DFT results

CH$_{3}$C(CH$_{2}$)NH$_{2}$ adspecies on the Si termination of NiSi$_{2}$(111) was studied in rev-vdW-DF2 (remark: this method missed its lab check), where its E$_{ad}$ (negative = bound) equals -1.14 eV and its energy of formation from CH$_{4}$(g), NH$_{3}$(g) and H$_{2}$(g) equals 2.10 eV.

Within LAK on r2SCAN geometries, a Zn atom (with a share of the trapped electrons; neighbours O at 1.94, 2.14 and 2.19 Å; nearest metal In at 2.58 Å; 3.68 Å from the defect) at interstitial H (charge -1; as a hydroxyl; nearest metals Ga at 2.5 Å, Ga at 2.5 Å, Zn at 2.6 Å, Zn at 3.0 Å and In at 3.3 Å) in InGaZnO$_{4}$ in the amorphous phase (remark: such values missed their lab check; a learned potential made the glass; it may ionize in a larger cell; metals trap two of the electrons, and in HSE06 such forms are almost never as stable as charge +1; includes a lasting rearrangement of the glass) is found to have a ⁶⁷Zn quadrupole coupling constant (C_Q) of -22.5 MHz and an EFG tensor asymmetry of 0.82.

Within a mean-field microkinetic model on r2SCAN+rVV10//rev-vdW-DF2 (worse than guessing on published processes), thermal ALD of MoSi$_{2}$ on the Si-terminated (112) face of MoSi$_{2}$ in its tetragonal structure (MoF$_{6}$ pulse, then SiH$_{4}$ pulse, then H$_{2}$ pulse) (doses: 10 Pa for 2 s then 100 Pa for 10 s then 100 Pa for 10 s, with 5 s purges) (remark: this model missed its lab check; some by-products' volatility is assumed; saturation is unsure, as dense layers rebuild the surface; self-limited growth; the amount may depend on the film's assumed reach) is found to have a net Mo gain per ALD cycle at a substrate temperature of 400 °C of 3.7 atoms/nm² and a net Si gain per ALD cycle at a substrate temperature of 400 °C of 7.5 atoms/nm².

Within optB88-vdW//rev-vdW-DF2, the reaction MoHCp(CO)3(g) + 1/4 CH3CH2OH(g) → Mo(s) + 13/8 CH2CHCCH(g) + 1/4 CH3CHO(g) + 3/2 CO2(g) (remark: this method missed its lab check, putting depositions too far uphill) is found to have an electronic contribution to the reaction energy of 3.01 eV, a reaction Gibbs energy at 200 °C with all gaseous species at partial pressures of 1 bar of 1.29 eV, a reaction Gibbs energy at 300 °C with all gaseous species at partial pressures of 1 bar of 0.95 eV and a reaction Gibbs energy at 400 °C with all gaseous species at partial pressures of 1 bar of 0.60 eV.

Within PW6B95-D3(BJ)//ωB97X-D3(BJ), the reactant complex of the gas-phase protolysis Co(tmeda)Cl2 + N2H4 → Co(NH2NH)(tmeda)Cl + HCl (quartet; tmeda: tetramethylethylenediamine) (remark: not checked against measurements) is found to have an enthalpy relative to the separated reactants at 298 K of -69.3 kJ/mol.

Within rev-vdW-DF2, GaCl3 adsorbed on bare Co(0001) (coverage 1.19 per nm², intact) (remark: the same calculation in r2SCAN+rVV10 missed its lab check; counts from the monomer, though the vapour can be largely dimers; at best metastable, as a reacted form is lower in r2SCAN+rVV10) is found to have an energy of adsorption, negative when adsorption is favorable of -1.96 eV.

Within optB88-vdW//r2SCAN+rVV10, the reaction [C11H19O2]* + Ru(tmm)(CO)3 → [C11H19O2]Ru(tmm)(CO)2* + CO (Ru(tmm)(CO)3 = tricarbonyl(trimethylenemethane)ruthenium) at a full inhibitor layer of 2,2,6,6-tetramethyl-3,5-heptanedione (enol) (bound by Hthd + OH* → C11H19O2* + H2O; 1.4 per nm²) on amorphous SiO$_{2}$ surface with an OH density of 4.1 nm⁻² (slab cell with a surface area of 1.45 nm²) (remark: not checked against measurements; one patch of a glass that a learned potential made; the reference layer relaxed to a lower form; the slab has a lower form) is found to have a reaction energy with the products still adsorbed, referenced to the separated reactants of 1.21 eV and an overall reaction energy, separated reactants to separated products of 1.22 eV.

Within r2SCAN+rVV10, the reaction [C5H13O2Si]* + HfCl4 → Cl* + [C5H13O2Si]HfCl3* at a full inhibitor layer of trimethoxy(propyl)silane (bound by Si(nPr)(OMe)3 + H* → SiC5H13O2* + CH4O; 2.3 per nm²), less one molecule per cell, on hydroxylated m-ZrO$_{2}$($\bar{1}$11) slab carrying 4.5 bridging OH per nm² (slab cell with a surface area of 1.33 nm²) is found to have a Bader partial charge on the reacting Zr atom in the transition-state structure of 2.70 e, a Bader partial charge on the reacting O atom in the transition-state structure of -1.38 e, a Bader partial charge on the reacting Hf atom in the transition-state structure of 2.56 e and a Bader partial charge on the reacting Cl atom in the transition-state structure of -0.66 e.